Simulation summary

With GGA-PBEsol, we obtain for the (100) SnZrTe surface (P4/nmm, no. 129) (d_slab = 6.2 Å) a vacuum work function of 4.31 eV. Calculations on the (111) surface of Co (Fm-3m) (12.2 Å film) with r2SCAN meta-GGA yield a vacuum work function of 5.08 eV. In the lab, Co (fcc, Fm-3m) shows a work function of 5 eV. Calculations on the (10-11) surface of 3R-CaSi2 (R-3m) (16.1 Å film) with GGA-PBEsol yield a vacuum work function of 3.89 eV. With WC, we obtain for the (100) surface of Pt2GeSi (Pmma) (5.0 Å film) a vacuum work function of 4.93 eV. With DFT-LDA, we obtain for the (11-20) surface of Ge3C (P-6m2) (3.6 Å film) a vacuum work function of 4.83 eV. With GGA-PBEsol, we obtain for the (010) PdTiSi₂ surface (Pmc2₁, no. 26) (d_slab = 9.5 Å) a vacuum work function of 4.71 eV. Calculations on the (10-10) hcp Cd surface (P6₃/mmc, no. 194) (d_slab = 12.7 Å) with GGA-PBEsol yield a vacuum work function of 4.10 eV. As measured, Cd (P63/mmc) has a work function of 4 eV (photoelectric). With GGA-PBEsol, we obtain for the (010) SnInAg₂ surface (P2₁/m, no. 11) (d_slab = 7.4 Å) a vacuum work function of 4.29 eV. With DFT-LDA, we obtain for the (110) MoB₄ surface (Immm, no. 71) (d_slab = 5.1 Å) a vacuum work function of 5.22 eV. Calculations on a nanosheet of CuSnO₂ (P4mm, no. 99) (layer count 2) with PBE+D3(BJ) yield a vacuum work function of 5.09 eV. With AM05, we obtain for the (001) Ruddlesden-Popper MnSr₂O₄ surface (d_slab = 12.5 Å) (remark: not the ground state; doubtful) a vacuum work function of 2.73 eV. With GGA-PBE, we obtain for the (010) Ti₇Hf₂ surface (Amm2, no. 38) (d_slab = 6.8 Å) a vacuum work function of 4.18 eV.